| compound | space group | case | method | remark | result |
|---|---|---|---|---|---|
| non-crystalline In-Zn oxide of metal composition In:Zn = 1:5 | - | 13 non-hydroxyl O atoms (those within 4 Å of the defect) at interstitial H (charge +1; as a hydroxyl; nearest metals Zn at 2.3 Å, Zn at 2.4 Å, Zn at 2.8 Å, Zn at 2.8 Å and Zn at 2.8 Å) | r²SCAN | not checked against measurements; a learned potential made the glass; without the cell's charged background, about 0.2 eV higher per unit of positive charge | mean initial-state chemical shift in O 1s binding energy with respect to the same sites in the defect-free host 0.08 eV |
| monoclinic ZrO2 | P21/c | interstitial Mo | DD-RSH-CAM | - | r_min(Mo–O), charge state q = -1 2.10 Å; r_min(Mo–O), charge state q = -2 2.14 Å |
| In-Ga-Zn oxide (amorphous, 1:3:6 metal atomic ratio) | - | Zn atom (bonded to 4 O at 1.93 to 2.03 Å) (the higher in coupling of 2 such), pristine structure from quench run 8 | r2SCAN with semicore states | such values missed their lab check; a learned potential made the glass | ⁶⁷Zn quadrupole coupling constant (C_Q) 26.9 MHz |
| surface reaction H2O_ads → OH_ads + H_ads on Ti5Si3(0001), Si/Ti termination | - | - | harmonic transition-state theory on r2SCAN+rVV10//rev-vdW-DF2 | the same calculation in rev-vdW-DF2 missed its lab check on barriers; run without spin, with rev-vdW-DF2's change with spin added; the program warned about an electronic state | log10 kf(200 °C) in s⁻¹ 10.3; log10 kf(300 °C) in s⁻¹ 10.7; log10 kf(400 °C) in s⁻¹ 10.9; base-10 logarithm of the per-site reverse rate constant in s⁻¹ at 300 °C and unit coverages -14.6; log₁₀ of the surface reaction probability per collision from the gas phase at 300 °C 0.0 |